Calculated properties

r2SCAN meta-GGA predicts that monoclinic Ga2Al6N4Sb3As (Cm, monoclinic) (uniaxially strained by +1.5% along [010]) has a density of states within about 0.4 eV of the Fermi level of 0.186 states/eV per atom, an energy relative to the unstrained cell of 0.879 meV/atom and a uniaxial stress, positive in tension of 1.287 GPa. r2SCAN meta-GGA gives PbRuO3 (P63/mmc) (on the lattice of BaRuO3) a calculated band gap of 0.00 eV. r2SCAN meta-GGA predicts that tetragonal MgRuCo2C (P4/mmm, tetragonal) has a calculated band gap of 0.00 eV. DFT (PBEsol) predicts that monoclinic MgZnTe2O8 (P2, monoclinic) has a shear modulus (Hill average) of 69.97 GPa, a Young's modulus (Hill average) of 179.7 GPa, a Poisson's ratio (Hill average) of 0.284, a longitudinal speed of sound in a polycrystal of 6.285 km/s, a transverse speed of sound in a polycrystal of 3.453 km/s and an elastic Debye temperature of 513.0 K. PET-MAD-S 1.6 (machine-learned potential) predicts that tetragonal Cs2La2Bi2S (I4/mmm, tetragonal) has a formation energy of -1.30 eV/atom. DFT (PBEsol) gives orthorhombic Ti2BAs (Cmcm, orthorhombic) (remark: without LO-TO splitting) a highest zone-center phonon frequency of 574 cm-1. r2SCAN meta-GGA predicts that tetragonal Ba5Bi2OSe (P4/mmm, tetragonal) has a formation energy of -1.82 eV/atom. r2SCAN meta-GGA gives orthorhombic V5B6 (Cmmm, orthorhombic) ((001) plane strained biaxially by +2.4%) a calculated band gap of 0.00 eV. r2SCAN meta-GGA predicts that M-diniobium pentoxide (uniaxially strained by +1% along [110]) has an energy relative to the unstrained cell of 1.218 meV/atom and a uniaxial stress, positive in tension of 2.663 GPa. TPSSh predicts that trigonal InSiO3 (P-31m, trigonal) (-3% [1-100] uniaxial strain, lateral dimensions fixed) has a calculated band gap of 3.22 eV. optB88-vdW predicts that tetragonal SrRh4P3 (P4/mmm, tetragonal) (+1.2% [110]/[001] shear strain) has a density of states within about 0.2 eV of the Fermi level of 0.355 states/eV per atom. PET-OMAD-S (machine-learned potential) gives orthorhombic SrMg2Hg6 (Immm, orthorhombic) ((001) plane strained biaxially by +2.4%) (remark: doubtful: it relaxed to a cell whose proportions differ from the given one's by over 8%) an energy relative to the unstrained cell of 3.900 meV/atom and a mean in-plane stress, positive in tension of 1.043 GPa. r2SCAN meta-GGA gives monoclinic Mn2Pd3Ni (C2/m, monoclinic) a density of states within about 0.2 eV of the Fermi level of 0.539 states/eV per atom, a spin polarisation near the Fermi level of -51.76 % and a largest spin moment on one atom of 4.019 μB. r2SCAN meta-GGA gives tetragonal Ru2VO6 (P-42_1m, tetragonal) a volume of 10.1 Å³/atom. SevenNet-0 (machine-learned potential) predicts that orthorhombic Ru3PtNi2 (Cmmm, orthorhombic) has a volume of 13.3 Å³/atom. AM05 predicts that tetragonal KAuSe2 (P4/mbm, tetragonal) has a calculated smallest direct gap of 1.118 eV. r2SCAN meta-GGA predicts that tetragonal Rh4CuAl5 (P4/mmm, tetragonal) has a density of states within about 0.2 eV of the Fermi level of 0.226 states/eV per atom. DFT (PBEsol) gives tetragonal Sr2Li2CoO2Se2 (I4/mmm, tetragonal) a density of 4.856 g/cm³, a mean distance to the nearest neighbour of 2.344 Å, a lattice constant a of 3.898 Å, a lattice constant c of 19.72 Å and a mean distance from the Li site to its 8 nearest neighbours of 2.635 Å. DFT (PBEsol) predicts that tetragonal CaLiGa3 (I-4m2, tetragonal) (cell parameters taken from CaZnGa3) has a bulk modulus of 55 GPa. r2SCAN meta-GGA gives Ti3Te (Pm-3n) (+1% uniaxial strain along [001]) a density of 6.447 g/cm³, a mean distance to the nearest neighbour of 2.662 Å, a shortest distance from Te to its first shell of neighbours of 2.892 Å, a longest distance from Te to its first shell of neighbours of 2.915 Å and a mean transverse strain of -0.255 %. HSE06 hybrid DFT predicts that Co3Si (P63/mmc) (+1% uniaxial strain along [0001]) has a volume of 10.0 Å³/atom. r2SCAN meta-GGA predicts that monoclinic AgAuSiSSe2 (P2_1, monoclinic) (remark: doubtful: the cells may differ in a second way, such as a distortion that only some of them made, so their differences needn't come from the stated change) has a volume of 26.0 Å³/atom. DFT (PBEsol) gives orthorhombic MnNiSn (Cmcm, orthorhombic) a density of states within about 0.4 eV of the Fermi level of 0.680 states/eV per atom, a spin polarisation near the Fermi level of -32.80 %, a shear modulus (Hill average) of 50.16 GPa, a Young's modulus (Hill average) of 133.6 GPa, a highest zone-centre vibration of the computed cell of 264.2 cm⁻¹ and a largest spin moment on one atom of 3.180 μB. HSE06 hybrid DFT predicts that CaNaAuGeS4 (C2) (-4.5% biaxial strain in the (010) plane) has a lattice constant a of 8.949 Å, a lattice constant b of 7.359 Å, a lattice constant c of 6.665 Å, a density of 4.232 g/cm³, a mean distance to the nearest neighbour of 2.359 Å and a shortest distance from Ca to its first shell of neighbours of 2.921 Å. HSE06 hybrid DFT gives Co2Pt2Ni3Al7 (P4/mmm) (+2% biaxial strain in the (001) plane) a spin polarisation near the Fermi level of 3.65 % and a largest spin moment on one atom of 1.150 μB. Measurements on unstrained CsPbCl3 (cubic perovskite, Pm-3m) find a density of 4.168 g/cm³ (323 K, X-ray density). r2SCAN meta-GGA predicts that cubic caesium lead chloride ((001) plane strained biaxially by +1%) has a density of 4.005 g/cm³, a mean distance to the nearest neighbour of 3.079 Å, a shortest distance from Cl to its first shell of neighbours of 2.826 Å, a longest distance from Cl to its first shell of neighbours of 2.862 Å and a strain normal to the (001) plane of -0.283 %. r²SCAN-L predicts that monoclinic LuBiO4 (P2_1/c, monoclinic) (remark: doubtful) has a hole mass (harmonic mean over directions) of 3.460 m_e. r2SCAN meta-GGA gives cubic ZrCo5 (F-43m, cubic) (remark: without LO-TO splitting) a highest zone-center phonon frequency of 335 cm-1. HSE06 hybrid DFT gives TaAlRu (Pmma) a volume of 15.4 Å³/atom. r2SCAN meta-GGA predicts that monoclinic ZrTa6C7 (C2/m, monoclinic) ((001) plane strained biaxially by +2%) has a lattice constant a of 14.14 Å, a lattice constant b of 3.242 Å, a lattice constant c of 7.729 Å, a density of 12.79 g/cm³, a mean distance to the nearest neighbour of 2.245 Å and a shortest distance from Zr to its first shell of neighbours of 2.310 Å. DFT (PBEsol) gives cubic NbVBr6 (Fm-3m, cubic) (under 1 GPa pressure) a volume of 31.9 Å³/atom. PET-OMat-S (machine-learned potential) predicts that tetragonal TiFeGa (I4mm, tetragonal) has a bulk modulus of 127 GPa.